{"compound": "In2GaAl3N6", "space_group": "P3m1", "system": "Ge substituting for N (site 6 of 6), 1 in 18", "method": "MACE-MPA-0+D3(BJ) (machine-learned potential)", "substitution energy [eV]": 4.45}
{"compound": "In3GaSe3S", "space_group": "P3m1", "system": "Hg substituting for In (site 2 of 3), 1 in 12", "method": "PET-OMat-S+D3(BJ) (machine-learned potential)", "substitution energy [eV]": 1.03}
{"compound": "MoSeTe", "space_group": "P-6m2", "system": "Cr substituting for Mo (next to 6 Se), 1 in 8", "method": "PBE", "remark": "doubtful: it includes the strain energy of another functional's geometry", "substitution energy [eV]": 0.95}
{"compound": "diniobium carbide", "space_group": "P3̄m1, No. 164", "system": "P at the C position, doped at 1 in 9, biaxially strained by -1% in the (0001) plane", "method": "PBEsol", "substitution energy [eV]": 1.37}
{"compound": "NiCo₂SiGe", "space_group": "P6̄m2, No. 187", "system": "Cu at the Ni position, 1 in every 6, with +1.5% equibiaxial strain parallel to (0001) in the ordered crystal's frame", "method": "MACE-MPA-0 (machine-learned potential)", "substitution energy [eV]": 0.91}
{"compound": "Li₆LaYBi₄", "space_group": "P2/m, No. 10", "system": "Se at the Bi position (next to 2 La, 7 Li and 1 Y), substituted fraction x = 1/8", "method": "revPBE", "remark": "doubtful: it includes the strain energy of another functional's geometry", "substitution energy [eV]": -1.27}
{"compound": "MgSnAs₂", "space_group": "R3m, No. 160", "system": "In at the Mg position, substituted fraction x = 1/7", "method": "LAK", "remark": "doubtful: it includes the strain energy of another functional's geometry", "substitution energy [eV]": 0.40}
{"compound": "antimony trisulfide", "space_group": "C2/m, No. 12", "system": "P at the S position (3-fold site), substituted fraction x = 1/18", "method": "vdW-DF-cx", "remark": "doubtful: it includes the strain energy of another functional's geometry", "substitution energy [eV]": 1.40}